Computed values

The (11-20) surface of Sn2CGe (P3m1) (5.9 Å film) was studied in SevenNet-l3i5 (machine-learned potential), where its E$_{surf}$ equals 0.1 J/m^2. Within DFT (PBE), the (100) surface of LaNi2As2 (P4/nmm) (6.3 Å film) (remark: doubtful: it includes the strain energy of another functional's geometry) is found to have an E$_{surf}$ of 0.9 J/m^2. The (010) surface of gamma-Y2Si2O7 (P21/c) (16.2 Å film) was studied in DFT (PBEsol), where its E$_{surf}$ equals 1.1 J/m^2. tetragonal Li$_2$PtF$_6$(0 0 1) surface (P4$_2$/mnm) (4.6 Å film) was studied in rSCAN (remark: doubtful: it includes the strain energy of another functional's geometry), where its E$_{surf}$ equals 0.4 J/m^2. The (11-20) surface of Al4BiAs2Sb (R3m) (6.4 Å film) was studied in DFT (PBE), where its E$_{surf}$ equals 0.5 J/m^2. monoclinic RhSi(0 1 0) surface (P2$_1$/c) (6.9 Å film) was studied in DFT-LDA (remark: doubtful: it includes the strain energy of another functional's geometry), where its E$_{surf}$ equals 2.1 J/m^2. The (100) surface of FeNiB2 (Pmn21) (6.1 Å film) was studied in r2SCAN meta-GGA (remark: doubtful), where its E$_{surf}$ equals 3.2 J/m^2. pyrite-type RuO$_2$(1 1 0) surface (3.4 Å film) was studied in DFT (PBE) (remark: doubtful: it includes the strain energy of another functional's geometry), where its E$_{surf}$ equals 1.3 J/m^2.